With vdW-DF3-opt1, we obtain for Zr$_{2}$RuSi$_{3}$ in No. 194 a volume of 15 Å³/atom.